C10H10Cl2CuN2 (space group P21/c, monoclinic) | r²SCAN+rVV10 | Cu quadrupolar coupling constant C_Q (absolute value): 51.5 MHz | highest ν_NQR(Cu): 25.8 MHz | electric field gradient V_zz at Cl: 11.5 ×10²¹ V/m² | asymmetry parameter of the electric field gradient at Cl: 0.41 | Cl quadrupolar coupling constant C_Q (absolute value): 22.6 MHz | highest ν_NQR(Cl): 11.6 MHz
Mo1 Rh1 Ta2 (space group P4/mmm, tetragonal) | r2SCAN | Mo quadrupolar coupling constant C_Q (absolute value): 3.11 MHz | highest ν_NQR(Mo): 0.933 MHz | electric field gradient V_zz at Rh: -8.28 ×10²¹ V/m² | asymmetry parameter of the electric field gradient at Rh: 0.00
La6NiRuIn2 (space group R-3) | r2SCAN | Ru quadrupolar coupling constant C_Q (absolute value): 8.91 MHz | highest ν_NQR(Ru): 2.67 MHz | electric field gradient V_zz at In: -2.92 ×10²¹ V/m² | asymmetry parameter of the electric field gradient at In: 0.00 | In quadrupolar coupling constant C_Q (absolute value): 54.4 MHz | highest ν_NQR(In): 9.07 MHz
Ba1 Ge1 Sr1 (space group Pnma, orthorhombic) | r2SCAN | Sr quadrupolar coupling constant C_Q (absolute value): 13.2 MHz | highest ν_NQR(Sr): 2.19 MHz | electric field gradient V_zz at Ge: 0.67 ×10²¹ V/m² | asymmetry parameter of the electric field gradient at Ge: 0.21 | Ge quadrupolar coupling constant C_Q (absolute value): 3.19 MHz | highest ν_NQR(Ge): 0.530 MHz
Cs2Sc2NpTe6 (space group C2/m) | r²SCAN+rVV10 | Sc quadrupolar coupling constant C_Q (absolute value): 1.82 MHz | highest ν_NQR(Sc): 0.391 MHz
Ba2 Ca1 Mg3 Sn4 (space group P-4m2, tetragonal) | r2SCAN | Ca quadrupolar coupling constant C_Q (absolute value): 0.681 MHz | highest ν_NQR(Ca): 0.146 MHz
Ba2ScAs2 (space group Ibam) | r²SCAN+rVV10 | Sc quadrupolar coupling constant C_Q (absolute value): 18.1 MHz | highest ν_NQR(Sc): 3.83 MHz | electric field gradient V_zz at As: 5.49 ×10²¹ V/m² | asymmetry parameter of the electric field gradient at As: 0.55 | As quadrupolar coupling constant C_Q (absolute value): 41.3 MHz | highest ν_NQR(As): 21.6 MHz
Ni1 Rh6 Zn1 (space group C2/m, monoclinic) | r2SCAN | Zn quadrupolar coupling constant C_Q (absolute value): 0.534 MHz | highest ν_NQR(Zn): 0.143 MHz
Zr3Ni2PtZn3 (space group P-62m) | r2SCAN | Ni quadrupolar coupling constant C_Q (absolute value): 26.0 MHz | highest ν_NQR(Ni): 13.0 MHz | electric field gradient V_zz at Zn: 1.43 ×10²¹ V/m² | asymmetry parameter of the electric field gradient at Zn: 0.24 | Zn quadrupolar coupling constant C_Q (absolute value): 4.22 MHz | highest ν_NQR(Zn): 1.25 MHz
Cl8 Cs1 Fe2 Zn1 (space group C2/m, monoclinic) | r²SCAN+U+rVV10 | Zn quadrupolar coupling constant C_Q (absolute value): 5.26 MHz | highest ν_NQR(Zn): 1.53 MHz | electric field gradient V_zz at Fe: 10.4 ×10²¹ V/m² | asymmetry parameter of the electric field gradient at Fe: 0.35
C14H12CuN8S2 (space group C2/c, monoclinic) | r²SCAN+rVV10 | S quadrupolar coupling constant C_Q (absolute value): 34.8 MHz | highest ν_NQR(S): 17.4 MHz
C1 Nb1 P1 V1 (space group P63mc, hexagonal) | r2SCAN | V quadrupolar coupling constant C_Q (absolute value): 0.337 MHz | highest ν_NQR(V): 0.072 MHz | electric field gradient V_zz at C: 0.46 ×10²¹ V/m² | asymmetry parameter of the electric field gradient at C: 0.00 | electric field gradient V_zz at P: -2.15 ×10²¹ V/m² | asymmetry parameter of the electric field gradient at P: 0.00
As5 La4 Zr1 (space group I4, tetragonal) | r²SCAN+rVV10 | Zr quadrupolar coupling constant C_Q (absolute value): 32.4 MHz | highest ν_NQR(Zr): 9.73 MHz
Sr2Ag4SbAs3 (space group P-4m2) | r2SCAN | Sb quadrupolar coupling constant C_Q (absolute value): 355 MHz | highest ν_NQR(Sb): 107 MHz
ZrTi2N4 (space group Cmcm) | r2SCAN | Ti quadrupolar coupling constant C_Q (absolute value): 6.12 MHz | highest ν_NQR(Ti): 1.27 MHz
MnAu6Al2 (space group C2/m) | r2SCAN | Al quadrupolar coupling constant C_Q (absolute value): 2.58 MHz | highest ν_NQR(Al): 0.705 MHz
As1 La4 S1 Sb2 (space group P2/m, monoclinic) | r²SCAN+rVV10 | S quadrupolar coupling constant C_Q (absolute value): 1.39 MHz | highest ν_NQR(S): 0.798 MHz
Cu2 S1 Se3 Si1 Zn1 (space group Cm, monoclinic) | r2SCAN | Zn quadrupolar coupling constant C_Q (absolute value): 8.17 MHz | highest ν_NQR(Zn): 2.45 MHz | electric field gradient V_zz at Si: 0.199 ×10²¹ V/m² | asymmetry parameter of the electric field gradient at Si: 0.86 | electric field gradient V_zz at S: 9.96 ×10²¹ V/m² | asymmetry parameter of the electric field gradient at S: 0.42
Al1 Hf1 Pt1 (space group P-62c, hexagonal) | r2SCAN | Al quadrupolar coupling constant C_Q (absolute value): 3.76 MHz | highest ν_NQR(Al): 1.09 MHz
C12H9ClN2S (space group P-1, triclinic) | r²SCAN+rVV10 | Cl quadrupolar coupling constant C_Q (absolute value): 67.8 MHz | highest ν_NQR(Cl): 34.0 MHz
Ba1 F6 Na1 Pd1 (space group C2, monoclinic) | r2SCAN | Ba quadrupolar coupling constant C_Q (absolute value): 35.8 MHz | highest ν_NQR(Ba): 18.8 MHz
Al1 Br4 Cl6 H1 N3 P3 (space group P-1, triclinic) | r²SCAN+rVV10 | H quadrupolar coupling constant C_Q (absolute value): 0.199 MHz | highest ν_NQR(H): 0.159 MHz
BaSrPdSi3 (space group Fmmm) | r2SCAN | Sr quadrupolar coupling constant C_Q (absolute value): 23.5 MHz | highest ν_NQR(Sr): 3.92 MHz | electric field gradient V_zz at Pd: 16.6 ×10²¹ V/m² | asymmetry parameter of the electric field gradient at Pd: 0.06 | Pd quadrupolar coupling constant C_Q (absolute value): 266 MHz | highest ν_NQR(Pd): 79.6 MHz
In3 Na3 Se8 U1 (space group R-3m, rhombohedral) | r²SCAN+rVV10 | In quadrupolar coupling constant C_Q (absolute value): 29.6 MHz | highest ν_NQR(In): 4.80 MHz
RbTcF5 (space group C2/c) | r2SCAN | Tc quadrupolar coupling constant C_Q (absolute value): 58.1 MHz | highest ν_NQR(Tc): 9.69 MHz
Cl12 Cs1 K3 Zn4 (space group R32, rhombohedral) | r²SCAN+rVV10 | K quadrupolar coupling constant C_Q (absolute value): 0.192 MHz | highest ν_NQR(K): 0.111 MHz
C29H20CoN2O3P (space group C2, monoclinic) | r²SCAN+rVV10 | Co quadrupolar coupling constant C_Q (absolute value): 111 MHz | highest ν_NQR(Co): 23.9 MHz | electric field gradient V_zz at P: 0.22 ×10²¹ V/m² | asymmetry parameter of the electric field gradient at P: 0.23
Er1 In1 Zn1 (space group P63/mmc, hexagonal) | r2SCAN | In quadrupolar coupling constant C_Q (absolute value): 155 MHz | highest ν_NQR(In): 25.9 MHz
CoZn (space group Pmma) | r2SCAN | Zn quadrupolar coupling constant C_Q (absolute value): 6.29 MHz | highest ν_NQR(Zn): 1.69 MHz
N2 Nb1 Zr1 (space group Pbcm, orthorhombic) | r2SCAN | Nb quadrupolar coupling constant C_Q (absolute value): 12.9 MHz | highest ν_NQR(Nb): 2.11 MHz
Zn6Ga (space group R-3) | r2SCAN | Ga quadrupolar coupling constant C_Q (absolute value): 14.5 MHz | highest ν_NQR(Ga): 7.26 MHz
Co1 Ga1 Ni1 O4 (space group P4122, tetragonal) | r²SCAN+U | Co quadrupolar coupling constant C_Q (absolute value): 14.9 MHz | highest ν_NQR(Co): 3.20 MHz | electric field gradient V_zz at Ga: -2.21 ×10²¹ V/m² | asymmetry parameter of the electric field gradient at Ga: 0.96 | Ga quadrupolar coupling constant C_Q (absolute value): 9.13 MHz | highest ν_NQR(Ga): 5.22 MHz